Simulation summary

We ran r2SCAN+rVV10 on a (100)-oriented surface of monoclinic Bi3 Sc1 Se6 in #11 (BiSe-terminated, with Se beneath, from the bulk band edges) and found that its E_vac − E_VBM is 4.71 eV.

We ran PBE0 on the C_O–C_O center in α-alumina in #167 (remark: C_O–C_O(+4) may not be converged; the host may rearrange around C_O–C_O(+4); a level of C_O–C_O may be missing) and found that its E(4+/2+) - E_VBM is 1.95 eV.